Simulation summary

## CN on Ru/Si-terminated RuSi(110) (CsCl type) with 14.4 Si/nm² precoverage, slab area 0.97 × 10⁻¹⁴ cm² per cell
r²SCAN+rVV10//rev-vdW-DF2 results
remark: the same calculation in rev-vdW-DF2 missed its lab check on clean surfaces; the surface itself rearranges; an adsorbed state may be short-lived
formation energy taking CH₄(g), NH₃(g) and H₂(g) as reference states: 3.02 eV
adsorption energy penalty vs. the clean surface (positive = weaker binding): 0.08 eV

## the reaction CH4* → CH3* + H* on Al/Rh-terminated RhAl(110) precovered with 7.9 CH3 per nm², 1.01 nm² cell
harmonic transition-state theory on rev-vdW-DF2 results
remark: this method missed its lab check on clean surfaces' barriers
log₁₀ of the forward rate constant kf (s⁻¹) at 200 °C: -9.8
log₁₀ of the forward rate constant kf (s⁻¹) at 300 °C: -6.4
log₁₀ of the forward rate constant kf (s⁻¹) at 400 °C: -4.1
log10 of the reverse rate constant in s⁻¹ at 300 °C, per site at unit coverages: 9.4
log10 of the reactive sticking probability at 300 °C, assuming no blocking by the layer: -18.0

## MoOI2 adsorbed on Mo/Si-terminated tetragonal MoSi2(110)
optB88-vdW//rev-vdW-DF2 results
remark: the same calculation in rev-vdW-DF2 missed its lab check on binding energies
harmonic Gibbs free energy of adsorption at 10 Pa and 200 °C: -3.65 eV
harmonic Gibbs free energy of adsorption at 10 Pa and 300 °C: -3.33 eV
harmonic Gibbs free energy of adsorption at 10 Pa and 400 °C: -3.01 eV

## clean GaAs(111)B-2×2, reaction HCl(g) → Cl* + H* (dissociative adsorption) at two atoms of one trimer (bare As and bare As), 1.66 nm² cell
r²SCAN+rVV10 results
Cl-As distance in the product between the atoms that were meant to bond: 2.80 Å
new H-As bond length in the product: 1.50 Å

## orthorhombic Sb₂Se₃ in No. 62, Gd-for-Sb substitution, 4c site, 6-fold coordinated by selenium, average site–Se distance 2.95 Å
r²SCAN+rVV10 with HSE06 band edges results
remark: a charge may not be stable; the carriers may be the host's own
minimum stable charge state: -2 e

## alpha-quartz SiO2 in P3221, Ge on Si's site next to S on O's site, charge +1, spin 1/2, about C1 symmetry, nucleus: S with 1 Si at 2.18 Å and 1 Ge at 2.25 Å, part of the defect and with the most spin
PBEsol on HSE06 geometries results
remark: the isotropic part lacks core polarization
isotropic component of the sulfur-33 hyperfine interaction: 19.1 MHz
dipolar part T of the ³³S hyperfine tensor (A∥ = A_iso + 2T): 69.9 MHz

## GaN (gallium nitride), complex formed by a Zn-for-Ga substitution and a Cd-for-Ga substitution, charge-state-specific ground-state geometry
DD-r²SCAN results
remark: not checked against measurements
lowest eigenvalue of the elastic dipole tensor in charge state 0 (positive for lattice expansion): 9.4 eV
intermediate eigenvalue of the elastic dipole tensor in charge state 0 (positive for lattice expansion): 12.2 eV
P1 in the 0 charge state (elastic dipole principal values ordered P1 ≥ P2 ≥ P3, positive for dilatation of the crystal): 17.8 eV

## pristine cobalt (0001) substrate, C atom (bonded to H, 2 C and Co; one of 2 alike) of intact adsorbed CoCp2, surface coverage 1.19 nm⁻²
PBEsol ΔSCF on r²SCAN+rVV10 geometries results
remark: its lab check passed, but had no case like this; partly dissociated, with a bond stretched by over 18%; at best metastable, as a reacted form is lower
C 1s BE (vs. EF, one-point calibration to experiment): 284.13 eV

## SnCl₄ on clean monoclinic HfO₂(1̄11), coverage 0.76 × 10¹⁴ cm⁻², molecular state
r²SCAN+rVV10 results
minimum Cl-Hf distance between adsorbate Cl and surface Hf: 2.75 Å
minimum Sn-O distance between adsorbate Sn and surface O: 1.95 Å
largest Δr(Sn–Cl) upon adsorption: 0.266 Å

## ZrO₂ in the tetragonal P42/nmc phase with 6.25% germanium and 6.25% cerium substitution on the cation sublattice, fully relaxed, single Zr₂₈Ge₂Ce₂O₆₄ SQS
LDA results
remark: the same calculation in r2SCAN+rVV10 missed its lab check
εr^S (static, mean): 30.8
smallest principal static relative permittivity, strain-clamped: 29.2
second-largest principal static permittivity at constant strain: 29.4
largest eigenvalue of the static dielectric tensor at fixed strain: 33.8

## GaAl₃P₄ (gallium aluminum phosphide) in No. 215, As-for-Al substitution, ordered compound, μi set to the pure elements
rev-vdW-DF2 with HSE06 band edges results
remark: not checked against measurements
formation energy ΔEf with the Fermi level at the center of the bandgap: 2.76 eV
most stable charge state with the Fermi level at midgap: 1 e

## (0001)-oriented β-Si₃N₄ with 6.0 NH₂ and 6.0 NH surface species per nm², band of the N-H stretch of hydrogen-bonded NH bonded to two Si (the higher in wavenumber of 2 such; one mode per cell) at the reacting site after the step N-H* + SiCl4 → N-SiCl3* + HCl, computational cell 1.5 nm² in area
r²SCAN+rVV10 results
remark: the product may have lower forms
mean length of the bonds involved in the stretch: 1.026 Å
longitudinal Cartesian force constant between the bonded atoms: 36.0 eV/Å²
H-bond length d(H···N): 2.11 Å

## antipolar Pbca Hf₀.₅Zr₀.₅O₂ (010) slab in vacuum (6 cation layers), indexing cell: 10.0 × 5.2 × 5.1 Å, cation order: alternating Hf/Zr planes, HF coverage: 2 per 51 Å² cell on each face
LDA on r²SCAN+rVV10 geometries results
remark: not checked against measurements; the bare film is only metastable
E_ads per HF on the clean slab (negative if exothermic): -2.858 eV

## amorphous GaZnO_x (Ga/Zn = 1/1), O vacancy holding one H (charge 0; as H on metal; the missing O was bonded to 1 Ga and 3 Zn; nearest metals Zn at 1.8 Å, Zn at 1.9 Å, Ga at 1.9 Å, Ga at 2.9 Å and Zn at 3.0 Å)
HSE06 results
remark: not checked against measurements; a learned potential made the glass; it may ionize in a larger cell
Eq − ½(E_(q−1) + E_(q+1)) (> 0: charge state q never stable): 0.94 eV

## transition-state structure for H diffusing into TaSi₂(101̄2) (Si termination), the weakest-bound atom of a 9.8 H atoms/nm² adlayer (10 per cell), others kept on the surface, between its most stable site within 2.15 Å below the surface and that 2.15–4.3 Å deep
rev-vdW-DF2 results
remark: the saddle leads to a state with another adatom moved
H height above the topmost atoms of the clean surface: -1.20 Å
H–Si NN distance: 1.70 Å
H–Ta NN distance: 1.84 Å
distance d_H–H to the nearest neighbouring H of the overlayer: 2.21 Å
AIM atomic charge q_H: -0.69 e

## amorphous In-Ga-Zn-O (In:Ga:Zn = 2:3:1), O atom (bonded to 1 In, 1 Ga and 1 Zn; 3.01 Å from the defect) at an O vacancy with one H 2.5 Å away (charge -1; as H on metal; the missing O was bonded to 2 In, 1 Ga and 1 Zn; the metals nearest to the vacant site are In at 1.6 Å, Ga at 1.7 Å, Zn at 2.3 Å, In at 2.6 Å and In at 3.5 Å)
HSE06 on r²SCAN geometries results
remark: such values missed their lab check; a learned potential made the glass; metals trap two of the electrons, and in HSE06 such forms are almost never as stable as charge +1
C_Q (e²qQ/h) of ¹⁷O: 5.60 MHz

## gas-phase abstraction Mo((CH3)3CN)2Cl2 + OH → Mo(CH3C(CH2)(CH3)N)((CH3)3CN)Cl2 + H2O
ωB97X-D3(BJ) results
remark: a species has a lower, rearranged form
q_Hirshfeld(Mo) in product 1: 0.70 e

## adsorbed Si(CH₃)(CHCH₂) on θ-CuAl₂(101) with mixed Al/Cu termination
optB88-vdW//rev-vdW-DF2 results
remark: the same calculation in rev-vdW-DF2 missed its lab check; the surface itself rearranges
formation energy taking CH₄(g), SiH₄(g) and H₂(g) as reference states: 2.32 eV

## H₂O(a) + I(a) → HI(a) + OH(a) on Mo₅Si₃(110) (Si-terminated)
optB88-vdW//rev-vdW-DF2 results
remark: not checked against measurements
reaction energy relative to isolated adsorbed species, without coadsorbate interactions: 0.91 eV

## first intermediate on the reaction profile for Zr-O bond breaking in water with HF as the etchant (ZrO₂ represented by the Zr(OH)₃-OZr(OH)₃ cluster), 6 further explicit waters, etchant at 1 mol/L, a path on which the metal first binds the new group; at this point: with the bond whole and a new group other than water on the metal
ωB97M-V/SMD//B3LYP-D4 results
Zr-O Wiberg bond order (bond to the leaving group): 0.90
central Zr atomic charge (IAO): 1.74 e
intrinsic atomic orbital (IAO) charge of the departing oxygen: -0.85 e
WBI(Zr–F, new bond): 0.58

## the aqueous equilibrium [Ag(C3H4N2)(H2O)3]⁺ + C3H4N2 ⇌ [Ag(C3H4N2)2]⁺ + 3 H2O, ligand, in any protonation state: pyrazole
r²SCAN-D4/SMD//B3LYP-D4 with no outer waters results
remark: the same calculation in ωB97M-V/SMD missed its lab check; the method's mean absolute error on like measurements is 10.1 log units
log K for binding at 25 °C: 6.7

## surface reaction HCHO_ads → CH₂_ads + O_ads on Ru(0001) with 2.9 × 10¹⁴ cm⁻² of preadsorbed CH₂CHCH₂, slab area 1.02 × 10⁻¹⁴ cm² per cell
RPBE//rev-vdW-DF2 results
remark: not checked against measurements
reaction energy relative to isolated adsorbed species, without coadsorbate interactions: -0.99 eV

## W on Ga's site with added H near the interface of amorphous HfO2 on amorphous InGaZnO4, 1.4 Å into the amorphous InGaZnO4 from interface 1
HSE06 results
remark: one site in one model; includes a wider rearrangement of the stack; an unsure charge correction; not checked against measurements
Eb (positive if bound) vs. interstitial H 5.8 Å into amorphous InGaZnO₄, EF at the valence band maximum of amorphous InGaZnO₄: -0.10 eV
E_bind (> 0 if bound) relative to interstitial H 5.8 Å into amorphous InGaZnO₄, EF at mid-gap (a-InGaZnO₄): -0.10 eV
binding energy of H relative to interstitial H at 5.8 Å into the amorphous InGaZnO₄, positive for bound, EF at the a-InGaZnO₄ CBM: -0.10 eV

## AlN (aluminum nitride), complex formed by a Si-for-Al substitution and a Hf-for-Al substitution, charge +1, spin 1/2, about C1 symmetry, nucleus: Al with 4 N at 1.86 to 1.89 Å, 3.18 Å from the atom with the most spin
HSE06 results
remark: sensitive to the k-mesh
²⁷Al CQ: -2.03 MHz
asymmetry of the EFG tensor: 0.89
local spin population from Voronoi analysis: 0.015 electrons
net s-electron spin within the atom's projector augmented-wave sphere: 0.004 electrons
atomic p spin population ρp (PAW sphere): 0.005 electrons
d-projected spin magnetization within the atom's PAW sphere: 0.001 electrons